## Mn2GaSi [Pmn21, orthorhombic]
LDA results
magnetic moment per atom: 0.97 μB/atom

## BaEuTi2O6 [I-42m, tetragonal]
LDA results
magnetic moment per atom: 0.68 μB/atom

## 1T-chromium ditelluride, two-dimensional structure, 4 layers
PBEsol results
magnetic moment per atom: 0.81 μB/atom

## YFe2B2 [I4/mmm, tetragonal]
PBEsol results
magnetic moment per atom: 0.24 μB/atom

## Sr2HfRuO6 [I4/m, tetragonal]
HSE06 results
magnetic moment per atom: 0.20 μB/atom

## C14 Be2Fe [P63/mmc, hexagonal], (10-10) slab, 3.6 Å film
PBEsol results
magnetic moment per atom: 0.74 μB/atom

## karelianite (vanadium trioxide), (0001) slab, 4.7 Å film
HSE06 results
magnetic moment per atom: 0.80 μB/atom

## B2 CoFe [Pm-3m, cubic], (110) slab, 4.0 Å film
LDA results
magnetic moment per atom: 2.21 μB/atom